{"formula": "4H-SiC", "sg": "P63mc", "case": "C on Si's site next to Sc on Si's site, 4H polytype, charge 0, spin 1/2, on the hexagonal site of Si and the quasi-cubic site of Si, about Cs symmetry, nucleus: C with 4 Si at 1.88 to 1.89 Å, 2.93 Å from the atom with the most spin", "xc": "HSE", "¹³C isotropic hyperfine parameter a_iso [MHz]": 13.2, "dipolar ¹³C hyperfine coupling constant T (A∥ = a_iso + 2T) [MHz]": 4.04, "Voronoi spin population of the atom [electrons]": 0.036, "atomic s spin population ρ_s (PAW sphere) [electrons]": 0.002, "N_p↑ − N_p↓ in the atom's PAW sphere [electrons]": 0.020}
{"formula": "C", "sg": "Fd-3m", "case": "Li on C's site, charge -1, spin 1, about Cs symmetry, nucleus: C with 4 C at 1.53 to 1.55 Å, 2.38 Å from the atom with the most spin, mean of 4 alike", "xc": "DD-PBE0 on HSE06 geometries", "¹³C isotropic hyperfine parameter a_iso [MHz]": 13.6, "dipolar ¹³C hyperfine coupling constant T (A∥ = a_iso + 2T) [MHz]": 2.36, "Voronoi spin population of the atom [electrons]": 0.034}